| Formula | System | Theory | Remark | Stable charge state at the Si VBM [e] | Stable charge state with the Fermi level at the conduction band minimum of Si [e] |
|---|---|---|---|---|---|
| Si vacancy near the interface of SiO2 on Si(001) under 1.5% biaxial tension | 2.1 Å into the Si from interface 1, Si coordination 4 | HSE06 | one site in one model; shallow levels aren't counted; the defect moves or rebonds away from this site; includes a wider rearrangement of the stack | 2 | 0.00 |